Computed values

At the r²SCAN ΔSCF level, a Si atom (bonded to 1 H at 1.58 Å, 4 O at 1.71 to 1.89 Å and 1 N at 1.94 Å; bonded to the added H; 2.1 Å into the amorphous SiO2 from the electrode's outer plane) at interstitial H (2.0 Å into the amorphous SiO2 from the electrode's outer plane) in a stack of amorphous SiO2 between TiN(001) electrodes with 1.7 more O per nm² (remark: atoms' shifts narrowly missed their lab check; one small model of the interface; the frozen core made Si's shifts 12% too large in test molecules) shows a defect-induced shift in the Si 2p binding energy of the same atom of -0.25 eV. According to r2SCAN, an O atom (bonded to 2 Ga and 1 Zn; 3.74 Å from the defect) at interstitial H (charge -1; as H on metal; nearest metals In at 1.9 Å, In at 2.0 Å, In at 2.7 Å, Zn at 2.9 Å and In at 3.2 Å) in amorphous In-Ga-Zn oxide (In:Ga:Zn = 3:1:1) (remark: not checked against measurements; a learned potential made the glass; usually not the lowest form at this charge; includes a lasting rearrangement of the glass; without the cell's charged background, about 0.2 eV higher per unit of positive charge; with the core hole its sign may differ) has an initial-state oxygen 1s core-electron binding energy minus its mean value in the film without defects of -0.07 eV and an O 1s binding energy shift without final-state effects, relative to the same atom in the absence of the defect of -0.36 eV. At the r2SCAN level, hexagonal B<sub>3</sub>Ru<sub>2</sub> [P6<sub>3</sub>/mmc, no. 194] shows a lattice constant a of 2.909 angstrom and a c lattice constant of 12.762 angstrom. Experimentally, B3Ru2 (P63/mmc) has a = 2.905, c = 12.81 Å (hexagonal). At the r²SCAN-D4//ωB97X-D3(BJ) level, the gas-phase dissociative ionization e⁻ + MoCp2F2 → MoCp2F + F⁺ + 2 e⁻ (remark: not checked against measurements) shows a thermodynamic threshold energy at 0 K of 21.66 eV. At the optB86b-vdW level, a parallel bilayer of MgCl2 on H-MoTe2 in AbA AbC stacking (stacking listed bottom to top, anions in uppercase, layers strained to a common in-plane lattice constant) (remark: not checked against measurements; sensitive to the choice of valence shells) shows an energy change on going from AbA BcA to this stacking of 50.91 meV per unit cell and a distance from the top atomic plane of the lower layer to the bottom atomic plane of the upper layer of 3.912 angstrom. At the r²SCAN+rVV10 level, a Si atom (in SiH3; bonded to 3 H, and to 2 O of the surface) of reacted SiH3Cl (split into SiH3 (on Hf and O) and Cl (on Hf)) on hydroxyl-covered monoclinic HfO<sub>2</sub>(-111) with OH densities of 2.3 nm⁻² (terminal) and 2.3 nm⁻² (bridging) (surface concentration Γ = 0.76 nm⁻²) (remark: other products may be lower) shows a min. Si-H bond distance of 1.50 angstrom, a Si-H bond length (max) of 1.57 angstrom, a length of the shortest bond from silicon to surface oxygen of 1.73 angstrom, a largest Si(adsorbate)–O(surface) bond distance of 1.83 angstrom and a height h above the top non-H atom of the adsorbate-free slab of 0.6 angstrom. At the r²SCAN+rVV10 level, a single Rh adatom at a square-microfacet (A-type) step on the Ru(0001) surface (remark: the slab's magnetism may be an artefact) shows a step-foot site energy referenced to the terrace of -1.124 eV. According to PBEsol, GaAs [F-43m] (in tension along [221], other stresses relaxed) (remark: the same calculation in r2SCAN missed its lab check) has an ideal tensile strength σ<sub>ideal</sub> at the first Cauchy stress maximum of 12.7 GPa. According to RPBE at r²SCAN's lattice, Se on Si's site next to interstitial N in diamond cubic Si [Fd-3m] (charge +1, Cs symmetry, local vibrational mode: the 3rd highest of 3, mostly of atoms other than the defect's N) has a harmonic vibrational frequency (64-site supercell, single k-point) of 583 cm-1. According to LAK on r²SCAN geometries, a Ga atom (bonded to 4 O; 3.80 Å from the defect) at an O vacancy holding two H (charge +2; as one H on metal and a hydroxyl; the missing O was bonded to 3 In and 1 Zn; nearest metals Zn at 1.8 Å, In at 2.1 Å, In at 2.4 Å, In at 2.4 Å and Ga at 3.8 Å) in amorphous In-Ga-Zn oxide (In:Ga:Zn = 2:1:1) (remark: such values missed their lab check; a learned potential made the glass) has a nuclear quadrupole coupling constant C_Q of ⁷¹Ga of 25.7 MHz. At the PBEsol level, Th at the Σ5 symmetric tilt grain boundary on the (310) plane with [001] tilt axis in fcc Ir (one segregated atom for every 0.94 nm² of boundary) (remark: only its sign in r2SCAN was checked against measurements) shows a Δ(2γ_int) per solute atom in the Rice-Wang model, solute at its most stable site on either fracture surface (negative = embrittling) of -1.40 eV. At the r2SCAN level, tantalum on a silver site at a coherent twin boundary (CTB) on (111) in cubic Ag [Fm-3m, no. 225] (remark: this method missed its lab check) shows a change in fault energy per 1% of sites, estimated for a dilute random solid solution of 1.9 mJ/m². According to scalar-relativistic MP2, the isolated neutral Si–Ru diatomic system (lowest-energy electronic solution found, vs. two non-interacting atoms) (remark: not checked against measurements) has an interaction energy at a separation of 0.2 Å of 11121.3 eV, an interaction energy at a separation of 0.25 Å of 6810.9 eV, an interaction energy at a separation of 0.3 Å of 4466.5 eV, an interaction energy at a separation of 0.35 Å of 3105.8 eV, an interaction energy at a separation of 0.4 Å of 2222.1 eV and an interaction energy at a separation of 0.45 Å of 1589.1 eV. At the HSE06 ΔSCF on r²SCAN+rVV10 geometries level, a C atom (bonded to 3 H and Ge; one of 4 alike) of gaseous tetramethylgermane (GeMe4) (gas phase, single molecule) shows a C 1s binding energy (referenced to the vacuum level, calibrated to one measured line) of 289.77 eV and a C 1s chemical shift referenced to the carbon atom bonded to 4 H in the free CH<sub>4</sub> molecule of -1.07 eV. At the r2SCAN level, silicon-site rhenium (ReSi) in zincblende Si<sub>0.5</sub>Ge<sub>0.5</sub> (ordered-alloy cell, N↑ − N↓ equivalent to 1 μB with defect charge 0 and 0 μB with defect charge -1) (remark: such energies were too low in their lab check) shows a vertical emission energy for recombination of a conduction band electron with the defect in charge state 0 of 0.49 eV, a vertical photoionization energy for electron emission from charge state -1 of 0.58 eV, a vertical emission energy for radiative capture of a hole by the defect in charge state -1 of 0.20 eV and a vertical optical ionization energy, hole to the valence band, initial charge state 0 of 0.28 eV. According to harmonic transition-state theory on RPBE//rev-vdW-DF2, the reaction CH3OH* → CH3O* + H* on Mo(110) precovered with 10.7 F per nm² (1.12 nm² cell) (remark: the layer has a lower arrangement that the search missed; the barrier may be too high, as the path starts above the reactants' lowest state; counts from the reactant's rearranged layer; the top may be too high, as its layer is in a higher form than the reactant's) has a log10 of the backward rate constant in site⁻¹ s⁻¹ at 300 °C and unit coverages of -5.5.